Q: What does r²SCAN give for Cu solute at the Σ7(21-30)[0001] STGB in hcp Ru (substitutional at a Ru site 2.7 Å from the GB plane, one solute per 0.61 nm²) (remark: this method missed its lab check)?
A: The E_seg relative to a substitutional site in bulk Ru (negative if bound) is -0.34 eV.

Task: estimate the GGA-PBEsol result for W impurity at the coincidence-matched Ru(0001)/Ta(110) (bcc) heterointerface (1 solute per 0.76 nm², 6:5 surface unit cell match, twist angle 19.5°, Ta strain 0.2% and -1.8%) (remark: not checked against measurements; an idealized interface, with no sites tried inside the Ta).
Answer: lowest segregation energy, referenced to a substitutional site in bulk Ru (negative values favour segregation) -0.12 eV

Task: estimate the RPBE result for Ti at the coincidence interface of Ru(0001) with Ti-terminated TiN(111) (solute coverage 1 atom per 1.01 nm², 16:13 coincidence cell, 13.9° rotation, TiN strained 0.3% and 0.3%) (remark: not checked against measurements; an idealized interface, with no sites tried inside the TiN).
Answer: lowest segregation energy, referenced to a substitutional site in bulk Ru (negative values favour segregation) -0.18 eV

Q: What does r²SCAN give for Ta at the coincidence interface of Ru(0001) with Ta-terminated WC-type TaN(0001) (substitutional at the Ru site under greatest compression, 1.01 nm² per solute, 16:13 supercell matching, rotation 13.9°, in-plane strain in TaN of 2.2% and 2.2%) (remark: not checked against measurements; an idealized interface, with no sites tried inside the TaN)?
A: The E_seg relative to a substitutional site in bulk Ru (negative if bound) is 0.21 eV.

Task: estimate the GGA-PBEsol result for interfacial Ti in the Ru(0001)/β-Si3N4(0001) coincidence-lattice supercell (solute coverage 1 atom per 1.58 nm², 25:3 coincidence cell, 30° rotation, Si3N4 strained 2.6% and 2.6%) (remark: not checked against measurements; an idealized interface, with no sites tried inside the Si3N4).
Answer: lowest segregation energy, referenced to a substitutional site in bulk Ru (negative values favour segregation) -1.15 eV

Q: What does r²SCAN give for Co at the coincidence-site interface formed by Ru(0001) and low (α) quartz SiO2(0001) with O termination (solute coverage 1 atom per 0.82 nm², 13:4 coincidence cell, 13.9° rotation, SiO2 strained -0.9% and -0.9%) (remark: not checked against measurements; an idealized interface, with no sites tried inside the SiO2)?
A: The lowest segregation energy, referenced to a substitutional site in bulk Ru (negative values favour segregation) is -0.75 eV.